Calculated properties

## Li₇Fe₆O₁₂F [R3̄]
r2SCAN+U results
maximum local magnetic moment: 3.94 μ_B
saturation magnetization: 0.00 T
energy advantage of parallel spin alignment over the best alternative arrangement: -84.7 meV per magnetic atom

## Na₄FeO₂F₃ [R3̄m]
r2SCAN+U results
computed smallest direct band-gap energy Eg,dir: 2.85 eV

## BiTe₂O₅Cl [P4/mmm]
DFT-HSE06 results
computed bandgap: 1.72 eV

## Li2MgTiO4 [I4/mmm]
DFT-HSE06 results
computed bandgap: 2.94 eV

## Rb₂AsTe₃ [C2/m]
r2SCAN+rVV10 results
crystal density: 3.87 g/cm³
E_coh per atom: 2.65 eV/atom

## CsFe2O4 [P-62c]
r2SCAN+U results
enthalpy of formation: -1.53 eV/atom

## GdB₅O₉ [P1]
DFT-r2SCAN results
volume per atom: 8.2 Å³ per atom

## Cs₂CrF₅ [P4/mmm]
r2SCAN+U results
crystal density: 3.97 g/cm³
energy above the lowest-energy combination of other phases: -19 meV atom⁻¹